Calculated properties

InAl<sub>4</sub>P<sub>2</sub>As<sub>3</sub>(1 0 0) surface in #44, slab thickness = 8.0 Å
functional: optB86b-vdW
theoretical bandgap: 0.99 eV

CaY<sub>3</sub> in #194, Hf on the Ca site, substitution level 1/6
functional: r2SCAN+SOC
density of electronic states g(E) within roughly 0.4 eV on either side of the Fermi level: 1.646 states/eV per atom

Zr<sub>5</sub>Te<sub>4</sub> in #87, Lu on the Zr site (7-fold site), substitution level 1/15
functional: r2SCAN+SOC
remark: doubtful: it includes the strain energy of another functional's geometry
substitutional energy: -0.12 eV

GaAl<sub>6</sub>P<sub>2</sub>As<sub>5</sub> in #44, neutral Al vacancy (site 1 of 6), cell size N<sub>atoms</sub> = 28
functional: r2SCAN meta-GGA
theoretical occupied-unoccupied gap: 0.000 eV

GaAl<sub>2</sub>PSb<sub>2</sub>(0 1 0) surface in #8, slab thickness = 10.5 Å
functional: HSE06 hybrid DFT
average nearest-neighbor distance: 2.452 Å
slab thickness between the outermost nuclei: 9.053 Å
closest atom–atom distance: 2.316 Å

AlIn5Sb6 in P31m
functional: DFT-LDA
remark: doubtful: it includes the strain energy of another functional's geometry
alloy formation enthalpy from the P63mc parent compounds InSb and AlSb: 1.226 meV atom⁻¹

NiAgCu<sub>6</sub> in #6, neutral Cu vacancy (next to 4 Ag, 6 Cu and 2 Ni), supercell size: 32 atoms, reference: pure elements
functional: DFT (PBEsol)
formation energy E<sub>f</sub>: 0.91 eV

Ca4Rh4In15Sn in Amm2
functional: r2SCAN meta-GGA
lattice parameter a: 8.666 Å
lattice constant b: 8.599 Å
c lattice constant: 14.86 Å

Mg<sub>2</sub>SiO<sub>4</sub> in #164, Cu on the Mg site (site 2 of 2), substitution level 1/12
functional: DFT (PBEsol)
remark: doubtful
theoretical largest energy gap near the Fermi level: 2.665 eV
expt.: undoped Mg2SiO4 (forsterite, Pnma): band gap = 8.4 eV (single crystal)

La<sub>8</sub>PtPd<sub>5</sub> in #82
functional: optB88-vdW
density of electronic states g(E) within roughly 0.4 eV on either side of the Fermi level: 1.003 states/eV per atom

Y<sub>2</sub>Pt<sub>3</sub>CuGe<sub>4</sub> in #115, neutral Cu antisite on the Y site, cell size N<sub>atoms</sub> = 30
functional: r2SCAN meta-GGA
density of electronic states g(E) within roughly 0.4 eV on either side of the Fermi level: 0.406 states/eV per atom

SrVSi<sub>2</sub>O<sub>7</sub> in #11, Nb on the vanadium site, substitution level 1/4
functional: r2SCAN meta-GGA
remark: doubtful: the run may have ended in a false, metastable or unconverged electronic or spin state
theoretical largest energy gap near the Fermi level: 1.840 eV
theoretical occupied-unoccupied gap: 0.697 eV

ScHfZr<sub>2</sub>N in #10, W on the Sc site, substitution level 1/6
functional: mBEEF
remark: doubtful: it includes the strain energy of another functional's geometry
substitutional energy: 0.64 eV

Zr<sub>2</sub>Ta<sub>2</sub>MoC<sub>5</sub>(0 1 0) surface in #44, slab thickness = 6.8 Å
functional: r2SCAN meta-GGA
workfunction: 3.39 eV

Ta2Nb in P-3m1, (10-10) surface, 8.0 Å film
functional: SCAN
workfunction: 3.94 eV

Sc<sub>8</sub>C<sub>4</sub>Sb<sub>2</sub>AsP in #44
functional: DFT (PBEsol)
ρ: 4.746 g/cm³
average nearest-neighbor distance: 2.433 Å
lattice parameter a: 3.377 Å
lattice constant b: 26.98 Å
c lattice constant: 5.815 Å
average distance from As to its 6 nearest neighbors: 2.748 Å

Na3MoCl6 in P-31c, Cr substituting for Mo, 1 in 4
functional: r2SCAN+rVV10
substitutional energy: -1.26 eV

VFe<sub>4</sub>Au in #216, neutral vanadium antisite on the Fe site, cell size N<sub>atoms</sub> = 24
functional: DFT (PBEsol)
remark: doubtful
density of electronic states g(E) within roughly 0.4 eV on either side of the Fermi level: 0.776 states/eV per atom
spin polarization around the Fermi energy: -8.51 %
total magnetization of the cell: 21.44 Bohr magnetons
largest on-site spin moment: 1.984 Bohr magnetons

Ti<sub>2</sub>Si(1 0 0) surface in #140, slab thickness = 12.2 Å
functional: r2SCAN meta-GGA
theoretical bandgap: 0.00 eV

LiV<sub>3</sub>O<sub>8</sub> in #11, neutral O vacancy (site 5 of 8), cell size N<sub>atoms</sub> = 48
functional: r2SCAN meta-GGA
theoretical largest energy gap near the Fermi level: 1.772 eV
theoretical occupied-unoccupied gap: 0.000 eV

Pt4Ni4Ge5Si3 in Cm, neutral Ge vacancy (site 3 of 4), 32-atom cell
functional: DFT (PBEsol)
density of electronic states g(E) within roughly 0.4 eV on either side of the Fermi level: 0.329 states/eV per atom

YZrZn<sub>4</sub> in #216, neutral Zn vacancy, cell size N<sub>atoms</sub> = 24
functional: HSE06 hybrid DFT
density of electronic states g(E) within roughly 0.4 eV on either side of the Fermi level: 0.748 states/eV per atom

Sc<sub>4</sub>AgCu(1 1 0) surface in #123, slab thickness = 9.1 Å
functional: HSE06 hybrid DFT
density of electronic states g(E) within roughly 0.2 eV on either side of the Fermi level: 0.582 states/eV per atom
spin polarization around the Fermi energy: -3.29 %
largest on-site spin moment: 0.248 Bohr magnetons

MgCdSTe(11-20) surface in #160, slab thickness = 8.6 Å
functional: HSE06 hybrid DFT
surface energy σ: 0.27 J/m^2

beta-WP<sub>2</sub>, Ge on the W site, substitution level 1/12
functional: TM
remark: doubtful: it includes the strain energy of another functional's geometry
substitutional energy: 3.61 eV

HfVO4 in P2/c
functional: DFT (PBEsol)
density of electronic states g(E) within roughly 0.4 eV on either side of the Fermi level: 0.324 states/eV per atom
spin polarization around the Fermi energy: 96.42 %
G<sub>Hill</sub>: 101.7 GPa
polycrystalline Young's modulus (Hill): 267.2 GPa
largest on-site spin moment: 0.799 Bohr magnetons
Hill-averaged Poisson ratio: 0.314

Ge2Sb2SeTe4 in Cm, (010) surface, 5.9 Å film
functional: HSEsol
VBM depth below vacuum: 4.97 eV

ZrCl in #164
functional: HSE03
theoretical bandgap: 0.00 eV

Y2FeGa6, (111) film, about 15 Å thick (on the ordered crystal's own axes)
functional: HSE06 hybrid DFT
total magnetic moment per atom: 0.26 μ_B/atom

IrIn<sub>2</sub> in #140
functional: DFT (PBEsol)
mean atomic volume: 19.6 Å³ per atom

Ta<sub>2</sub>Nb<sub>4</sub>As<sub>3</sub>P<sub>3</sub> in #8, vanadium on the Nb site (site 1 of 4), substitution level 1/12
functional: r2SCAN meta-GGA
lattice parameter a: 12.05 Å
lattice constant b: 3.406 Å
c lattice constant: 10.09 Å
average distance from the dopant site to its 6 nearest neighbors: 2.515 Å
relative change in volume per atom: -0.799 %

K<sub>6</sub>Fe<sub>2</sub>O<sub>5</sub> in #8, H on the O site (site 2 of 3), substitution level 1/10
functional: HSE06 hybrid DFT
lattice parameter a: 6.997 Å
lattice constant b: 11.37 Å
c lattice constant: 6.696 Å
⟨d<sub>NN</sub>⟩ at the dopant site: 1.940 Å
relative change in volume per atom: 0.588 %